formula & system & functional & remark & adsorption energy for molecular (undissociated) adsorption, negative if favourable [eV] \\
\hline
clean W(110) & tris(methylcyclopentadienyl)yttrium adsorbed on a full inhibitor layer of (dimethylamino)trimethylsilane (bound by SiMe3(NMe2) → SiC5H14N* + ½ H2; 2.0 per nm²), 1.48 nm² cell & r²SCAN+rVV10 & not checked against measurements & -0.77 \\
amorphous SiO2 with 4.1 OH per nm² & bis(1-dimethylamino-2-propoxo)copper adsorbed on a full inhibitor layer of (dimethylamino)trimethylsilane (bound by SiMe3(NMe2) + H* → SiC3H9* + C2H7N; 2.8 per nm²), less one molecule per cell,, 1.45 nm² cell & ωB97M-V//r²SCAN+rVV10 & not checked against measurements; one patch of a glass that a learned potential made; the slab has a lower form & -1.25 \\
clean TiN(100) surface & Mo(CO)6 adsorbed on a full inhibitor layer of ethanethiol (bound by EtSH → C2H5S* + ½ H2; 5.0 per nm²), less one molecule per cell,, 1.78 nm² cell & optB88-vdW//r²SCAN+rVV10 & not checked against measurements & -0.76 \\
clean Ru(10-10) & tetrakis(dimethylamido)hafnium adsorbed, 0.92 nm² cell & r²SCAN+rVV10 & crowded by its periodic images; its electronic state is in doubt; r2SCAN+rVV10's magnetism here may be an artefact & -4.63 \\
clean Cu(111) & HfCl4 adsorbed on a full inhibitor layer of butanoic acid (bound by nPrCOOH → C4H7O2* + ½ H2; 6.1 per nm²), less one molecule per cell,, 1.48 nm² cell & optB88-vdW//r²SCAN+rVV10 & not checked against measurements; it binds more strongly between the inhibitors & -0.46 \\
amino-functionalized HfO2(001) (monoclinic phase, μ-NH2 coverage 3.8/nm², μ-OH coverage 3.8/nm²) & HfCl4 adsorbed on a full inhibitor layer of aniline (bound by aniline + NH2* → C6H6N* + NH3; 3.8 per nm²), less one molecule per cell,, 1.06 nm² cell & ωB97M-V//r²SCAN+rVV10 & not checked against measurements; the slab has a lower form & -2.37 \\